First-principles data

InGaZnO4 (amorphous, low density, 4.75 g/cm³), O atom (bonded to 3 Ga at 1.84 to 1.92 Å), non-defective cell, melt-quench realization 7 / HSE06 on r2SCAN geometries (remark: such values missed their lab check; a learned potential made the glass) / C_Q(¹⁷O) 5.84 MHz